compound, space group, case, theory, remark, result
LiCo3O6, C2/m, (001) surface, RPBE, relaxed again to a volume 9% larger than its try's, O adsorption energy (RPBE) 3.45 eV
cubic zirconium oxysulfide, "P213, No. 198", point defect N_O, "r2SCAN, against HSE06's band edges", -, donor CTL below the CB minimum 2.63 eV; acceptor energy level EA measured from the top of the valence band 0.91 eV; depth of the deepest nitrogen defect level 0.91 eV
rhombohedral mercury(II) orthoborate, "R-3c, No. 167", -, PBE0, -, bandgap calculated with the PBE0 hybrid functional 4.81 eV
tetragonal Mg10AlSi8AsP20, "I-4, No. 82", -, r²SCAN, -, shear modulus of elasticity 36 GPa; Young's modulus E 94 GPa
FeRuSi2, P21, -, r²SCAN, -, total magnetic moment per atom 0.0 Bohr magnetons per atom
HfCo3B2, P6/mmm, "(11-22) surface, no spin", r²SCAN, -, work function Φ 4.3 eV
monoclinic TiSi2O6, "C2/m, No. 12", -, r²SCAN, -, theoretical density 3.04 g cm⁻³; formation energy with respect to competing phases 28 meV atom⁻¹; cohesive energy (E_coh) 6.55 eV per atom
rhombohedral Ti5N6H2, "R-3m, No. 166", (0001) slab, r²SCAN, -, work function Φ 2.5 eV
Na2MgB4C4, P2/c, (100) surface, r2SCAN+rVV10, -, semilocal ionization energy 3.16 eV; electron affinity χ from a semilocal functional 1.90 eV
tetragonal MnIr2Au2Al, "P4mm, No. 99", -, r²SCAN, -, "max. atomic moment 3.91 μB; magnetic polarization J 0.00 T; Fermi-level spin polarization magnitude 0.00 %; lowest energy among non-FM spin configurations, referenced to FM -83 meV per magnetic atom"
tetragonal Ge3Se4Br4, "P-42m, No. 111", (110) slab, r2SCAN+rVV10, -, surface energy 0.1 J/m^2
Sr2Pd6Si, Fm-3m, -, r²SCAN, -, total magnetic moment per atom 0.0 Bohr magnetons per atom